DFT results

When FrLuO2 [P63/mmc] is calculated with DFT (r2SCAN), the field gradient Vzz (Fr) is -55.9 ×10²¹ V/m², the field gradient's asymmetry (Fr) is 0.00, the field gradient Vzz (Lu) is 24.3 ×10²¹ V/m², the field gradient's asymmetry (Lu) is 0.00, the quadrupole coupling size (Lu) is 2052 MHz and the highest NQR line (Lu) is 440 MHz.
We ran DFT (r2SCAN) on C14 Laves phase TbRe2 (remark: metallic, and in good metals electrons carry most of the heat) and found that its bulk over shear modulus is 4.47, its longitudinal sound speed is 4.19 km/s, its transverse sound speed is 1.74 km/s, its mean sound speed is 1.97 km/s, its Debye temperature is 221 K and its minimum lattice thermal conductivity is 0.61 W/(m K).
When CrSb(PO4)2 [P21/m, monoclinic] is calculated with r2SCAN+U, the electron effective mass is 7.30 m_e.
We ran DFT (r2SCAN) on Fe3NiPd12 [P4/mmm] and found that its electrons per atom (filled shells, Fe 3d) is 6.3, its band centre from the Fermi level (filled shells, Fe 3d) is -4.07 eV, its electrons per atom (filled shells, Ni 3d) is 8.6, its band centre from the Fermi level (filled shells, Ni 3d) is -2.39 eV, its electrons per atom (filled shells, Pd 4d) is 9.3 and its band centre from the Fermi level (filled shells, Pd 4d) is -2.94 eV.
We ran DFT (r2SCAN) on V3Ni4P4 [Pm, monoclinic] and found that its magnetisation is 0.26 T and its spin polarisation at Fermi level is 48 %.
We ran r2SCAN+rVV10 on C20H28N2O10 [P-1] and found that its volume is 8.4 Å³/atom.
We ran hybrid DFT (HSE06) on KGaPaBr6 [P-31c, trigonal] and found that its calculated least direct gap is 3.39 eV.
We ran DFT (r2SCAN) on Zr2CuZn6 [P-3m1] and found that its volume is 15.7 Å³/atom.